Simulation summary

Rb2ScPuSe4 (#10) by r²SCAN+rVV10 => hole effective mass along b 0.27 m₀, m* of holes at 5° from the a-axis 0.85 m₀, m* of holes at 5° from the normal to (001) 5.0 m₀
NaFeCl3 (#11) by r²SCAN+U+rVV10 => hole effective mass along b 8.5 m₀
Ruddlesden–Popper SrTb2Fe2O7 by r²SCAN+U => hole effective mass in the ab plane 0.92 m₀
Na2LiAsS4 (I-42m) by r2SCAN => hole effective mass in the ab plane 1.3 m₀, c-axis hole effective mass 2.2 m₀
CsRbNbF6 (P-31c) by r2SCAN => hole effective mass in the ab plane 49 m₀
LaErO3 (Pnma) by r2SCAN => c-axis hole effective mass 2.2 m₀, mh* along a 3.0 m₀, hole effective mass along b 3.6 m₀
TiTaSbO6 (P-31c) by r2SCAN => hole effective mass in the ab plane 0.46 m₀, c-axis hole effective mass 0.58 m₀
C9H10BF4NO2 (#2) by r²SCAN+rVV10 => effective mass of holes in the [101] direction 2.3 m₀, effective hole mass 19° away from the [10−1] direction 9.7 m₀
Ba2Sr2BiSbO (#107) by r²SCAN+rVV10 => hole effective mass in the ab plane 0.20 m₀, c-axis hole effective mass 3.5 m₀
CeAcPa2O8 (#119) by r2SCAN => hole effective mass in the ab plane 13 m₀
Ba2Ca3Bi4 (#14) by r²SCAN+rVV10 => hole effective mass along b 0.28 m₀, mh* (8° from c) 0.73 m₀, hole effective mass at 8° from the normal to the bc plane 2.9 m₀
KGdMgS3 (#11) by r²SCAN+rVV10 => m* of holes at 5° from the a-axis 1.4 m₀, hole effective mass along b 3.1 m₀, m* of holes at 5° from the normal to (001) 9.1 m₀
RbSi3BO8 (C2) by r2SCAN => mh* (12° from c) 3.2 m₀, hole effective mass at 12° from the normal to the bc plane 7.0 m₀
AuPS4 (P-1) by r²SCAN+rVV10 => hole effective mass at 48° from the b axis 1.1 m₀, m* of holes at 32° from the normal to (001) 1.3 m₀, m* of holes at 29° from the a-axis 1.9 m₀
C18H26CuN4O8S2 (#2) by r²SCAN+rVV10 => effective hole mass 14° away from the [1−10] direction 1.3 m₀, m* of holes at 22° from the a-axis 4.9 m₀
Ba5CrN5 (#12) by r²SCAN+rVV10 => m* of holes at 2° from the a-axis 0.87 m₀, hole effective mass along b 1.8 m₀, m* of holes at 2° from the normal to (001) 4.2 m₀
Nb2Fe2BiSb (#6) by r2SCAN => mh* (8° from c) 1.1 m₀, mh* perpendicular to that direction 1.1 m₀
Ba2Ag2CuZnF14 (C2/c) by r2SCAN => hole effective mass at 4° from the normal to the bc plane 32 m₀, hole effective mass along b 37 m₀
C16H14BaO8 (#15) by r²SCAN+rVV10 => mh* along a 11 m₀, hole effective mass along b 15 m₀, hole effective mass perpendicular to the ab plane 34 m₀
RbPbYO3 (#11) by r²SCAN+rVV10 => effective hole mass 16° away from the [101] direction 1.4 m₀, hole effective mass along b 4.7 m₀, m* of holes at 21° from the a-axis 6.2 m₀
CaMgTaN3 (#11) by r2SCAN => mh* (5° from c) 0.62 m₀, hole effective mass along b 0.88 m₀, hole effective mass at 5° from the normal to the bc plane 2.4 m₀
YCuSnS3 (#40) by r2SCAN => hole effective mass along b 0.88 m₀, c-axis hole effective mass 0.93 m₀, mh* along a 3.8 m₀
In2Se3 (#12) by r²SCAN+rVV10 => effective hole mass 3° away from the [101] direction 0.70 m₀, hole effective mass along b 0.77 m₀, effective hole mass 3° away from the [10−1] direction 1.4 m₀
Y3GeO5(OH)3 (#11) by r2SCAN => hole effective mass along b 0.92 m₀, mh* along a 4.3 m₀